Calculated properties

HgCdF2 [#166] / r²SCAN+rVV10 / NN Cd–F separation 2.24 Å / NN Hg–F separation 3.04 Å
Cs5Pb2S4 [C2/m] / r²SCAN+rVV10 / NN Pb–S separation 2.60 Å / NN Cs–S separation 3.32 Å
LaPt6B2 [#191] / r2SCAN / NN Pt–B separation 2.14 Å / NN La–Pt separation 3.13 Å
BaAg3Ga [#74] / r2SCAN / NN Ag–Ga separation 2.59 Å / NN Ba–Ag separation 3.44 Å
Ti3Pd3Ge2Si [#189] / r2SCAN / NN Pd–Si separation 2.47 Å / NN Pd–Ge separation 2.50 Å / NN Ti–Si separation 2.69 Å
C28H29NO5 [#1] / r²SCAN+rVV10 / NN C–H separation 1.08 Å / NN C–O separation 1.22 Å / nearest-neighbour C–C distance 1.33 Å / NN C–N separation 1.38 Å
Ni2Pt [#63] / r2SCAN / NN Ni–Pt separation 2.55 Å
Nb2RhZn [P4/mmm] / r2SCAN / nearest-neighbour Nb–Nb distance 2.78 Å / NN Rh–Zn separation 2.78 Å
NaNbO3 [#33] / r2SCAN / NN Nb–O separation 1.86 Å / NN Na–O separation 2.35 Å
Ca6AlCr3Si6O24 [#15] / r²SCAN+U / NN Si–O separation 1.64 Å / NN Al–O separation 1.93 Å / NN Cr–O separation 1.99 Å / NN Ca–O separation 2.34 Å
Mg6Pt5Ag [#10] / r2SCAN / NN Mg–Pt separation 2.71 Å / NN Mg–Ag separation 2.78 Å
C9H14O5 [#4] / r²SCAN+rVV10 / NN H–O separation 0.98 Å / NN C–H separation 1.09 Å / NN C–O separation 1.22 Å
Fr2KZrOF5 [#107] / r2SCAN / NN Zr–O separation 1.86 Å / NN Zr–F separation 2.08 Å / NN K–F separation 2.62 Å / NN Fr–F separation 3.27 Å
GdSiBr [#164] / r²SCAN+rVV10 / nearest-neighbour Si–Si distance 2.34 Å / NN Gd–Br separation 2.96 Å
CaNiRhGe2 [#119] / r2SCAN / NN Ni–Ge separation 2.41 Å / NN Rh–Ge separation 2.41 Å / NN Ca–Ge separation 3.15 Å
YCr2Mn10 [#63] / r2SCAN / nearest-neighbour Mn–Mn distance 2.54 Å / NN Cr–Mn separation 2.58 Å / NN Y–Mn separation 3.11 Å
Tl3Y2PuTe6 [#12] / r²SCAN+rVV10 / NN Y–Te separation 3.09 Å / NN Pu–Te separation 3.13 Å / NN Tl–Te separation 3.41 Å
Mg2ZrNi9 [#166] / r2SCAN / nearest-neighbour Ni–Ni distance 2.35 Å / NN Zr–Ni separation 2.73 Å / NN Mg–Ni separation 2.75 Å
C5H3AgBrNO3S [C2/c] / r²SCAN+rVV10 / NN C–H separation 1.08 Å / NN C–N separation 1.34 Å / nearest-neighbour C–C distance 1.38 Å / NN O–S separation 1.46 Å / NN C–Br separation 1.90 Å / NN Ag–N separation 2.24 Å
Cr3RhIr2 [#74] / r2SCAN / NN Cr–Ir separation 2.65 Å / NN Cr–Rh separation 2.66 Å
NpPuI6 [#15] / r²SCAN+rVV10 / NN Pu–I separation 3.09 Å / NN Np–I separation 3.11 Å
Li2ScTiO4 [#44] / r²SCAN+U / NN Ti–O separation 2.03 Å / NN Li–O separation 2.04 Å / NN Sc–O separation 2.05 Å
Gd2CdS4 [#227] / r²SCAN+rVV10 / NN Cd–S separation 2.56 Å / NN Gd–S separation 2.76 Å
Sr2YBiO6 [P21/c] / r2SCAN / NN Bi–O separation 2.10 Å / NN Y–O separation 2.24 Å / NN Sr–O separation 2.52 Å